the reaction cyclo[CCCH2CH2CCH(O)CH2CH2]* + O* → cyclo[CCCH2CH2CH(O)CCH2CH]* + OH* on Ir(100) by RPBE//rev-vdW-DF2 (remark: not checked against measurements) -> energy of reaction with all species adsorbed separately -0.20 eV
amorphous In-Ga-Zn oxide (In:Ga:Zn = 1:4:1), O atom (bonded to 1 In and 2 Ga at 1.83 to 2.20 Å), defect-free, quenched sample 3 by r2SCAN meta-GGA (remark: such values missed their lab check; a learned potential made the glass) -> electric quadrupole coupling constant C_Q of the O-17 nucleus 5.87 MHz, ηQ 0.27
TS-2 of aqueous H2O2 attack, O–O bond preserved, cleaving the Y–O bond in Y(OH)2(H2O)-OY(OH)2(H2O), an Y2O3 cluster model, 3 further explicit waters, etchant at 1 mol/L, a path on which the metal first binds the new group; at this point: Y-O breaks by ωB97M-V/SMD//B3LYP-D4 -> Y-O WBO (bond to leaving group) 0.10, IAO charge on the central Y atom 1.39 e, q_IAO(leaving O) -0.87 e
a-InGaZnO4 functionalized with OH at 6.9 groups/nm², C atom (bonded to 3 C) of intact adsorbed Pt(MeCp)Me3, coverage 0.86 per nm² by r2SCAN on r2SCAN+rVV10 geometries (remark: one small patch, and a learned potential made the glass; the surface is metastable, as it has a lower form; partly dissociated, with a bond stretched by over 18%; a bond of the surface opens) -> ground-state partial charge on C from Bader analysis -0.04 e, Bader atomic charge q(C) in the core-hole final state, hole charge counted -1.22 e, Bader electron gain ΔN of the adsorbate in response to core ionization (overestimates the transferred charge) 0.18
a 4-layer stack of GaSe in AbbA CaaC AbbA BaaB stacking, sites lettered from the bottom, anions in capitals by optB86b-vdW (remark: not checked against measurements) -> valence band edge Ev relative to the vacuum above the top surface -5.407 eV, conduction band edge Ec relative to the vacuum level on the upper side -4.289 eV
one adsorbed Cl atom on an Pd(100) substrate by r2SCAN+rVV10 (remark: this method missed its lab check on barriers; the slab's magnetism may be an artefact) -> Ed (hopping, easiest direction) 0.202 eV
h-BN, beryllium replacing boron next to nitrogen on the boron site (BeB–NB), at the measured lattice, charge 0, spin 1/2, about Cs symmetry, nucleus: N with 1 N at 1.38 Å and 2 B at 1.46 to 1.48 Å, 1.38 Å from the atom with the most spin by r2SCAN on HSE06 geometries (remark: in a test radical the isotropic part was over 25% off the all-electron value) -> ¹⁴N isotropic hyperfine coupling constant 1.31 MHz, dipolar hyperfine coupling T of ¹⁴N (A∥ = A_iso + 2T) 4.71 MHz
MgO (Fm-3m), Ga on Mg's site next to Na on Mg's site, charge -1, spin 1/2, about C2v symmetry, nucleus: Na with 6 O at 2.21 to 2.23 Å, part of the defect, 2.89 Å from the atom with the most spin by r2SCAN on HSE06 geometries (remark: this charge is never the stable one) -> ²³Na nuclear quadrupole coupling constant 0.49 MHz, net spin within the atom's Voronoi cell 0.001 electrons
N2H4* → 2 NH2* on acac-precovered Mo(321) (1.8 acac/nm²), 1.67 nm² cell, acac: acetylacetonate by RPBE//rev-vdW-DF2 (remark: the layer has a lower arrangement that the search missed) -> forward barrier Ea,fwd, referenced to the adsorbed reactant 0.14 eV, reverse activation energy relative to the separately adsorbed products 3.52 eV
reaction Hf(CH3O)(MeCp)(CH3)* → Hf(CH3O)(MeCp)* + CH3* on Si-terminated HfSi(210) (axes b < c < a) by r2SCAN+rVV10//rev-vdW-DF2 (remark: this method puts whole depositions too far uphill) -> energy of reaction with all species adsorbed separately 0.62 eV
amorphous In-Zn-O with In:Zn = 1:2, Zn atom (bonded to 4 O; 3.86 Å from the defect) at an O vacancy (charge +2; the missing O was bonded to 1 In and 3 Zn; nearest metals Zn at 1.9 Å, Zn at 2.3 Å, In at 2.3 Å, Zn at 2.6 Å and Zn at 2.9 Å) by r2SCAN meta-GGA (remark: not checked against measurements; a learned potential made the glass; without the cell's charged background, about 0.2 eV higher per unit of positive charge; with the core hole its sign may differ) -> Zn 1s binding energy shift in the initial-state approximation, relative to the Zn mean in the pristine film 0.31 eV, initial-state Zn 1s core-level binding energy shift relative to the same atom in the defect-free structure -0.14 eV
Si vacancy with 4 added H atoms near the HfO2/Si(001) interface, 3.1 Å into the Si from interface 1, the upper (001) face of Si against HfO2 by TASK (remark: one site in one model; its depth differs with its charge; the same calculation in HSE06 missed its lab check) -> +2/+1 trap level above the silicon valence band edge 0.07 eV, +1/0 trap level above the silicon valence band edge 0.11 eV
reaction CH2C* → CHC* + H* on Al-terminated D023-ZrAl3(110) by r2SCAN+rVV10//rev-vdW-DF2 (remark: not checked against measurements) -> energy of reaction with all species adsorbed separately 0.56 eV
Mo2C (molybdenum carbide) (#60), Cl bound to the C vacancy, Cl next to 6 Mo, including the vacancy's formation, Cl taken from HCl with release of H2, removed C referred to the pure element by r2SCAN meta-GGA (remark: not checked against measurements) -> solution energy without ZPE correction 5.41 eV, E_sol (with ZPE) 5.42 eV
reactant complex of the gas-phase abstraction Pt(MeCp)(CH3)3 + F → Pt(cyclo[C(CH2)CHCHCHCH])(CH3)3 + HF, doublet by ωB97M-V//ωB97X-D3(BJ) (remark: not checked against measurements) -> 298 K enthalpy referenced to the isolated reactants -184.6 kJ mol⁻¹
amorphous Ga-Zn oxide (Ga:Zn = 5:1), Ga atom (bonded to 4 O; 2.64 Å from the defect) at an O vacancy (charge +2; the missing O was bonded to 3 Ga and 1 Zn; nearest metals Zn at 2.3 Å, Ga at 2.4 Å, Ga at 2.5 Å, Ga at 2.6 Å and Ga at 3.2 Å) by HSE06 on r2SCAN geometries (remark: such values missed their lab check; a learned potential made the glass; includes a lasting rearrangement of the glass) -> ⁷¹Ga quadrupole coupling C_Q (eQV_zz/h) 27.1 MHz